Computed values

r2SCAN+U+rVV10 run on K₂MoBr₄Cl₂ (space group C2/m) finished: electron effective mass = 4.80 electron masses
r2SCAN+rVV10 run on Ca₃SbP (space group R3c) finished: electron effective mass = 1.40 electron masses